First-principles data

bare (110)-oriented tungsten surface, ordered monolayer of the thiol C6H5F9S (R-SH → RS* + ½ H2, R = 1H,1H,2H,2H-perfluorohexyl), 2.36 molecules per nm², 1 per cell
functional: r2SCAN+rVV10 on rev-vdW-DF2 geometries
remark: not checked against measurements
average reaction energy per adsorbate (uncoated surface and gas as reference, negative = favourable): -3.15 eV
bare-surface work function Φ0: 5.01 eV

pristine (0001) face of the α polymorph of Al2O3, ordered monolayer of the alcohol C10H5F17O (R-OH → RO* + H*, R = 1H,1H,2H,2H-perfluorodecyl, H* on a surface anion), 2.56 molecules per nm², 1 per cell
functional: rev-vdW-DF2
remark: not checked against measurements
average reaction energy per adsorbate (uncoated surface and gas as reference, negative = favourable): -2.51 eV
reaction energy per unit area relative to the uncoated surface and gas-phase molecules (negative = favorable): -6.4 eV/nm²

bare (0001)-oriented ruthenium surface, ordered monolayer of the alcohol C18H38O (R-OH → RO* + ½ H2, R = octadecyl), 3.97 molecules per nm², 1 per cell
functional: rev-vdW-DF2
remark: not checked against measurements
average reaction energy per adsorbate (uncoated surface and gas as reference, negative = favourable): -2.28 eV
reaction energy per unit area relative to the uncoated surface and gas-phase molecules (negative = favorable): -9.1 eV/nm²
bare-surface work function Φ0: 5.39 eV

clean monoclinic HfO2(-111), ordered monolayer of the carboxylic acid C12H24O3 (R-COOH → RCOO* + H*, R = 11-hydroxyundecyl, H* on a surface anion), 4.58 molecules per nm², 2 per cell
functional: r2SCAN+rVV10 on rev-vdW-DF2 geometries
remark: not checked against measurements
average reaction energy per adsorbate (uncoated surface and gas as reference, negative = favourable): -3.28 eV

bare Cu(100), ordered monolayer of the thiol C12H26S (R-SH → RS* + ½ H2, R = dodecyl), 5.26 molecules per nm², 2 per cell
functional: rev-vdW-DF2
remark: not checked against measurements; without the metal adatoms that real thiolates bind
average reaction energy per adsorbate (uncoated surface and gas as reference, negative = favourable): -2.33 eV
reaction energy per unit area relative to the uncoated surface and gas-phase molecules (negative = favorable): -12.2 eV/nm²

(101) surface of α-cristobalite SiO2 with a single-silanol density of 4.9 nm⁻², ordered monolayer of the silanetriol C11H26O4Si (O-H* + R-Si(OH)3 → O-Si(OH)2R* + H2O, R = 11-hydroxyundecyl), 2.45 molecules per nm², 1 per cell
functional: rev-vdW-DF2
remark: not checked against measurements; the silanes aren't cross-linked
average reaction energy per adsorbate (uncoated surface and gas as reference, negative = favourable): -1.63 eV
reaction energy per unit area relative to the uncoated surface and gas-phase molecules (negative = favorable): -4.0 eV/nm²

bare (110)-oriented molybdenum surface, ordered monolayer of the phosphonic acid C8H19O3P (R-PO(OH)2 → RPO3* + H2, R = octyl), 4.09 molecules per nm², 2 per cell
functional: r2SCAN+rVV10 on rev-vdW-DF2 geometries
remark: not checked against measurements
average reaction energy per adsorbate (uncoated surface and gas as reference, negative = favourable): -4.01 eV
bare-surface work function Φ0: 4.77 eV

bare Au(111), ordered monolayer of the phosphonic acid C8H19O3P (R-PO(OH)2 → RPO3H* + ½ H2, R = octyl), 3.43 molecules per nm², 1 per cell
functional: optB88-vdW on rev-vdW-DF2 geometries
remark: not checked against measurements; without the herringbone reconstruction
average reaction energy per adsorbate (uncoated surface and gas as reference, negative = favourable): -1.35 eV

clean monoclinic WO3(001), ordered monolayer of the carboxylic acid C3H6O2 (R-COOH → RCOO* + H*, R = ethyl, H* on a surface anion), 3.69 molecules per nm², 2 per cell
functional: optB88-vdW on rev-vdW-DF2 geometries
remark: not checked against measurements; protons moved, so the layer isn't quite the equation's product
average reaction energy per adsorbate (uncoated surface and gas as reference, negative = favourable): -1.57 eV

bare (111)-oriented rhodium surface, ordered monolayer of the thiol C4H10S (R-SH → RS* + ½ H2, R = butyl), 5.36 molecules per nm², 1 per cell
functional: optB88-vdW on rev-vdW-DF2 geometries
remark: not checked against measurements
average reaction energy per adsorbate (uncoated surface and gas as reference, negative = favourable): -2.17 eV

pristine (101) face of TiO2 in the anatase structure, ordered monolayer of the thiol C8H18S (R-SH → RS* + H*, R = octyl, H* on a surface anion), 3.45 molecules per nm², 2 per cell
functional: BEEF-vdW on rev-vdW-DF2 geometries
remark: not checked against measurements; protons moved, so the layer isn't quite the equation's product
average reaction energy per adsorbate (uncoated surface and gas as reference, negative = favourable): -1.01 eV

bare Cu2O(111), ordered monolayer of the thiol C2H6S (R-SH → RS* + H*, R = ethyl, H* on a surface anion), 3.23 molecules per nm², 1 per cell
functional: BEEF-vdW on rev-vdW-DF2 geometries
remark: not checked against measurements; a non-stoichiometric surface may be more stable; includes a rearrangement of the surface
average reaction energy per adsorbate (uncoated surface and gas as reference, negative = favourable): -1.54 eV

(100)-oriented silicon (2x1 reconstruction, each dimer atom passivated by one hydrogen atom), ordered monolayer of the alkene C8H3F5 (Si-H* + R-CH=CH2 → Si-CH2CH2R*, R = pentafluorophenyl), 3.38 molecules per nm², 2 per cell
functional: r2SCAN+rVV10 on rev-vdW-DF2 geometries
remark: not checked against measurements
average reaction energy per adsorbate (uncoated surface and gas as reference, negative = favourable): -1.88 eV

clean monoclinic ZrO2(-111), ordered monolayer of the carboxylic acid C9H18O2 (R-COOH → RCOO* + H*, R = octyl, H* on a surface anion), 2.25 molecules per nm², 1 per cell
functional: optB88-vdW on rev-vdW-DF2 geometries
remark: not checked against measurements
average reaction energy per adsorbate (uncoated surface and gas as reference, negative = favourable): -3.36 eV

bare (0001)-oriented cobalt surface, ordered monolayer of the alkyne C6H10 (R-C≡CH → RCC* + ½ H2, R = butyl), 4.76 molecules per nm², 1 per cell
functional: BEEF-vdW on rev-vdW-DF2 geometries
remark: not checked against measurements
average reaction energy per adsorbate (uncoated surface and gas as reference, negative = favourable): -1.54 eV
bare-surface work function Φ0: 5.13 eV

unfunctionalized TiN(100), ordered monolayer of the phosphonic acid C4H11O3P (R-PO(OH)2 → RPO3* + H2, R = butyl), 3.74 molecules per nm², 1 per cell
functional: rev-vdW-DF2
remark: not checked against measurements
average reaction energy per adsorbate (uncoated surface and gas as reference, negative = favourable): -2.95 eV
reaction energy per unit area relative to the uncoated surface and gas-phase molecules (negative = favorable): -11.0 eV/nm²
bare-surface work function Φ0: 3.20 eV